Calculated properties

r2SCAN run on CrNb3Ta4 (P4/mmm, no. 123) finished: volume = 17.3 Å³/atom
r2SCAN run on CuIn2Zr6 (P-62m, no. 189) finished: interband ε2 (3 eV) = 13, interband ε2 (5 eV) = 7.9
r2SCAN+U run on LaNiO6Pu (P-31c, no. 163) finished: sizes of spin moments (with spin-orbit coupling, Ni) = 1.67 μB, sizes of spin moments (with spin-orbit coupling, Pu) = 1.07 μB
r2SCAN+rVV10 run on La2MnSe5Sn (Cmc21, no. 36) finished: gap slope with pressure = -66.8 meV/GPa, theoretical gap slope with log volume = 3.86 eV, theoretical least direct gap slope with log volume = 3.32 eV, log moment slope with log volume = 0.14, hydrostatic bulk modulus = 57.8 GPa
r2SCAN+rVV10 run on C16H16BrNO2 (P-1) finished: field gradient Vzz (N) = -10.8 ×10²¹ V/m², field gradient's asymmetry (N) = 0.02, quadrupole coupling size (N) = 5.34 MHz, highest NQR line (N) = 4.03 MHz, field gradient Vzz (Br) = 68.0 ×10²¹ V/m², field gradient's asymmetry (Br) = 0.02
r2SCAN run on KCmS4 (P4/nbm, no. 125) finished: electron mass (in the ab plane) = 0.55 m_e, electron mass (along c) = 7.6 m_e
r2SCAN run on MgSc2Y (P4mm, no. 99) finished: site moments (Y) = -0.27 μB
r2SCAN run on La2Rh2Sr (C2/m, no. 12) finished: states at the Fermi level per eV per atom of its element (Sr 4d) = 0.49, states at the Fermi level per eV per atom of its element (La 5d) = 0.69, states at the Fermi level per eV per atom of its element (La 4f) = 0.049, states at the Fermi level per eV per atom of its element (Rh 4d) = 0.17
r2SCAN+rVV10 run on Cs2NiMnS4 (Fddd) finished: mean Bader basin volume (Cs) = 37.1 Å³, mean Bader basin volume (Ni) = 12.1 Å³, mean Bader basin volume (Mn) = 11.0 Å³, mean Bader basin volume (S) = 32.0 Å³
r2SCAN+rVV10 run on C14H15NO (Pc, no. 7) finished: mean Bader charge (C) = 0.04 e, mean Bader charge (H) = 0.13 e, mean Bader charge (O) = -1.24 e, mean Bader charge (N) = -1.23 e
r2SCAN run on ScZrCu4Al2 (P4/mmm) finished: mean Bader charge (Sc) = 1.49 e, mean Bader charge (Zr) = 1.46 e, mean Bader charge (Cu) = -1.16 e, mean Bader charge (Al) = 0.84 e
r2SCAN run on CGaTaV (P63mc, no. 186) finished: interband ε2 (3 eV) = 20, interband ε2 (5 eV) = 14
r2SCAN run on InRh2Ta (P4/mmm, no. 123) finished: states at Fermi level with spin-orbit coupling = 0.57 per eV per atom
r2SCAN run on BCo (I41/amd, no. 141) finished: mean Bader charge (Co) = 0.28 e, mean Bader charge (B) = -0.28 e
r2SCAN run on TiAgAl (Cmcm) finished: states at the Fermi level per eV per atom of its element (Ti 3d) = 0.81, states at the Fermi level per eV per atom of its element (Ag 4d) = 0.041, states at the Fermi level per eV per atom of its element (Al 3p) = 0.17
r2SCAN run on Ag3Al5La2 (P-4m2, no. 115) finished: mean Bader charge (La) = 1.45 e, mean Bader charge (Ag) = -0.99 e, mean Bader charge (Al) = 0.01 e